When monoclinic Al1 Ga1 In2 O6 (Cm) is calculated with DFT (PBEsol), the energy of mixing from InGaO3 and InAlO3 in the C2/m structure is 3.743 meV/atom.